Task: estimate the rev-vdW-DF2//r2SCAN+rVV10 result for the reaction 1/2 Br2(g) → Br(surface) on Br-covered Pt(111) at a coverage of 11.2 Br atoms/nm², starting from the clean surface (simulation cell with a 0.80 nm² cross-section parallel to the surface) (remark: r2SCAN+rVV10 missed its lab check; a rebuilt layer, which a real surface needn't reach; r2SCAN+rVV10's magnetism here may be an artefact).
Answer: mean reaction energy (from zero up to this coverage) -1.03 eV and mean reaction energy (from 7.5 per nm² up to this coverage) -0.60 eV

Q: What does ωB97M-V//ωB97X-D3(BJ) give for the gas-phase ion-pair formation e⁻ + LaCl3(SMe2) → LaCl2(SMe2)⁺ + Cl⁻ + e⁻ (remark: not checked against measurements)?
A: The thermochemical threshold energy at 0 K is 7.07 eV.

Q: What does harmonic transition-state theory on rev-vdW-DF2 give for the elementary step *OH → *H + *O on the Si-terminated (111) surface of CoSi₂ (remark: this method missed its lab check on barriers)?
A: The log10 of the forward rate constant in s⁻¹ (200 °C) is 3.2, the log10 of the forward rate constant in s⁻¹ (300 °C) is 4.7, the log10 of the forward rate constant in s⁻¹ (400 °C) is 5.8 and the log10 of the backward rate constant in s⁻¹ (300 °C, per site at unit coverages) is 6.9.

Q: What does DFT-HSE06 give for a regular O atom (as a self-trapping site) near the interface of amorphous HfO2 on amorphous In3GaZn2O8 (6.2 Å from interface 2 in a-HfO₂, coordinated by 2 Hf) (remark: one site in one model; shallow levels aren't counted)?
A: The stable charge with the Fermi level at the VBM of amorphous In3GaZn2O8 is 2 e and the stable charge with the Fermi level at the CBM of amorphous In3GaZn2O8 is 0.00 e.

Task: estimate the DFT-PBEsol result for a supported Cu_3 cluster on a single layer of WS₂ (most stable configuration found, no reaction with the surface) (remark: the same calculation in r2SCAN+rVV10 missed its lab check).
Answer: binding energy per atom against isolated adatoms (positive if bound) 0.62 eV, energy to detach one atom as an isolated adatom 0.99 eV, energy per atom relative to the bulk metal 1.94 eV and binding energy per atom against free atoms (positive if bound) 2.14 eV

Task: estimate the CCSD(T)//PBE0-D3(BJ) result for the gas-phase reaction TaF2Cl3 → TaF2Cl2 + Cl.
Answer: bond dissociation enthalpy at 298 K 387.0 kJ/mol

Q: What does DFT-PBEsol give for off-center F on Al's site in NiAl (space group Pm-3m) (remark: not checked against measurements)?
A: The formation energy relative to that of F's most stable site (extreme Ni-rich limit, where a native defect costs no energy) is 0.89 eV, the formation energy relative to that of F's most stable site (extreme Al-rich limit, where a native defect costs no energy) is 2.88 eV and the formation energy relative to that of F's most stable site (chemical potentials midway between their two extremes) is 1.88 eV.

Q: What does ωB97X-D3(BJ) give for gaseous Co(CO)(NO)(SMe2)⁺ (doublet, cation of: carbonyl(dimethyl sulfide)(nitrosyl)cobalt)?
A: The Co-C distance (center to ligand) is 1.944 Å, the Co-N distance is 1.758 Å, the Co-S distance is 2.290 Å, the C-Co-N angle is 124 degrees, the C-Co-S angle is 102 degrees and the N-Co-S angle is 134 degrees.

Q: What does ωB97M-V//ωB97X-D3(BJ) give for the gas-phase dissociative ionization e⁻ + SiEt(NMe2) → Si(NMe2) + C2H5⁺ + 2 e⁻ (remark: not checked against measurements)?
A: The thermochemical threshold energy at 0 K is 10.93 eV.

Task: estimate the DFT-HSE06 result for a V_O-Hᵢ pair in m-zirconium(IV) oxide (charge -2, spin 1/2, on the O site with 4 Zr at a mean 2.21 Å, about C1 symmetry, nucleus: O with 4 Zr at 2.10 to 2.31 Å and 1 H at 2.27 Å, 4.05 Å from the atom with the most spin).
Answer: principal ¹⁷O hyperfine value (smallest in size) -0.22 MHz, principal ¹⁷O hyperfine value (middle in size) -0.42 MHz, principal ¹⁷O hyperfine value (largest in size) -7.33 MHz and core-polarization part of the isotropic ¹⁷O hyperfine coupling 0.92 MHz

Q: What does r2SCAN-D4/SMD//B3LYP-D4 with no outer waters give for the aqueous equilibrium [GeF3(OH)(H2O)2] + HF ⇌ [GeF4(H2O)2] + H2O (remark: not checked against measurements, and ωB97M-V/SMD's mean absolute error on binding constants is 8.1 log units)?
A: The log10 of the equilibrium constant at 25 °C is 6.9.

Q: What does ωB97M-V//ωB97X-D3(BJ) give for the gas-phase dissociative electron attachment e⁻ + MoO(NMe2) → Mo(NMe2)⁻ + O (remark: not checked against measurements)?
A: The thermochemical threshold energy at 0 K is 5.89 eV.

Q: What does r2SCAN+rVV10 give for one H2O molecule in a-SiN:H with 20 at.% H (Si₄₄N₆₂H₂₆ model) (site of lowest insertion energy in one supercell, nearest atom of the unperturbed glass 2.05 Å from its center, tightest contact H–N 1.86 Å, thermal motion neglected) (remark: the glass is a bond-switching model; for the intact gas, which may also react with the glass)?
A: The harmonic wavenumber of the guest with the glass held still (7th highest mode) is 260 cm-1, the harmonic wavenumber of the guest with the glass held still (8th highest mode) is 190 cm-1 and the harmonic wavenumber of the guest with the glass held still (9th highest mode) is 130 cm-1.

Task: estimate the RPBE result for an Ir self-adatom on Ir(111) with 25 at.% Pd in the outermost layer (remark: the same calculation in r2SCAN+rVV10 missed its lab check on metal adatoms; the added element's arrangement is assumed).
Answer: adsorption energy from the free atom (negative if bound) -5.114 eV

Q: What does DFT-r2SCAN give for an In atom (bonded to 6 O at 2.09 to 2.26 Å) in amorphous multicomponent oxide with In, Ga and Zn cations in a mole ratio of 1:3:2 (no defects, quench #4) (remark: such values missed their lab check, which had only other elements; a learned potential made the glass)?
A: The quadrupole coupling C_Q of ¹¹⁵In is -140 MHz and the field-gradient asymmetry η is 0.52.

Q: What does a mean-field microkinetic model on RPBE//rev-vdW-DF2 (worse than guessing on published processes) give for thermal ALD of Al3Ti on Al-terminated Al3Ti(110) from TiBr4, then AlH(CH3)2 (doses: 10 Pa for 2 s then 100 Pa for 10 s, with 5 s purges) (remark: this model missed its lab check; saturation is unsure, as dense layers rebuild the surface; the cycles deposit an excess of the co-reactant's metal; the amount may depend on the film's assumed reach; the co-reactant alone keeps depositing its own metal)?
A: The net Al growth per cycle (200 °C) is 11000 atoms/nm², the net Ti growth per cycle (200 °C) is 0.00 atoms/nm², the net Al growth per cycle (300 °C) is 24000 atoms/nm², the net Ti growth per cycle (300 °C) is 0.00 atoms/nm², the net Al growth per cycle (400 °C) is 25000 atoms/nm² and the net Ti growth per cycle (400 °C) is 0.00 atoms/nm².

Q: What does rev-vdW-DF2 give for rock-salt zirconium(IV) carbide (space group #225)?
A: The shortest C-C distance is 3.321 Å, the shortest C-Zr distance is 2.348 Å and the shortest Zr-Zr distance is 3.321 Å.

Q: What does rev-vdW-DF2//r2SCAN+rVV10 give for the reaction Ge-H* + SiCl4 → Ge-SiCl3* + HCl (ligand exchange on a hydrogen-ended surface) on H-passivated Ge(100)-(2×1), each dimer atom bonded to one H (cell cross-section 1.28 nm² parallel to the surface) (remark: not checked against measurements)?
A: The adsorption energy before reaction (negative if bound) is -0.29 eV, the reaction energy (from the separated reactants to the separated products) is 0.20 eV, the reaction energy (from the separated reactants to the adsorbed products, before desorption) is 0.06 eV and the desorption energy of the gaseous product is 0.14 eV.

Task: estimate the CCSD(T)//ωB97X-D3(BJ) result for the gas-phase dissociative ionization e⁻ + HfH(vinyl)3 → HfH(vinyl)2⁺ + C2H3 + 2 e⁻ (remark: not checked against measurements).
Answer: thermochemical threshold energy at 0 K 9.97 eV

Q: What does DFT-r2SCAN give for a freestanding [010]-oriented nanowire, 0.44 nm in diameter, of titanium disilicide (TiSi₂) (space group #70) (bulk lattice parameters ordered a < b < c, periodic unit Ti₃Si₆ with 9 atoms) (remark: this method missed its lab check on elements' work functions; partly reconstructed from the ideal cut; magnetic here, unlike the bulk, perhaps spuriously; counted from a Fermi level inside its gap)?
A: The work function is 4.47 eV.

Task: estimate the scalar-relativistic r2SCAN result for the beryllium–argon neutral-atom pair in isolation (lowest electronic state found, head-on collision, vs. center-of-mass energy) (remark: not checked against measurements).
Answer: distance of closest approach (at 1 eV) 2.107 Å, distance of closest approach (at 3 eV) 1.620 Å, distance of closest approach (at 10 eV) 1.263 Å, distance of closest approach (at 30 eV) 0.996 Å, distance of closest approach (at 100 eV) 0.695 Å and distance of closest approach (at 300 eV) 0.4514 Å

Q: What does DFT-r2SCAN give for a Zn atom (bonded to 4 O; 3.78 Å from the defect) at interstitial H (charge -1; as a hydroxyl; nearest metals In at 2.7 Å, In at 2.7 Å, In at 2.9 Å, In at 3.1 Å and Zn at 3.1 Å) in amorphous InZnO_x (In/Zn = 1/1) (remark: not checked against measurements; a learned potential made the glass; it may ionize in a larger cell; metals trap two of the electrons, and in HSE06 such forms are almost never as stable as charge +1; includes a lasting rearrangement of the glass; without the cell's charged background, about 0.2 eV higher per unit of positive charge; with the core hole its sign may differ)?
A: The initial-state Zn 1s binding-energy shift (relative to its element's mean in the defect-free film) is -0.21 eV and the initial-state Zn 1s binding-energy shift (relative to the same atom without the defect) is -0.16 eV.

Task: estimate the transition-state theory on r2SCAN+rVV10 result for Mo(CO)6 adsorbed on a-HfO₂ with an OH site density of 6.7 sites/nm² (1.19 nm² supercell, gas pressure 10 Pa) (remark: not checked against measurements; one patch of a glass that a learned potential made).
Answer: log10 of the equilibrium fractional coverage by the intact molecule, ignoring reactions (250 °C) -6.6

Q: What does transition-state theory on optB88-vdW//r2SCAN+rVV10 give for bis(cyclopentadienyl)ruthenium adsorbed on a full inhibitor layer of acetic acid (bound by AcOH → C2H3O2* + ½ H2; 7.6 per nm²), less one molecule per cell, on clean Ru(0001) (1.57 nm² supercell, gas pressure 10 Pa) (remark: not checked against measurements; with estimated vibrations)?
A: The log10 of the equilibrium fractional coverage by the intact molecule, ignoring reactions (250 °C) is -7.4.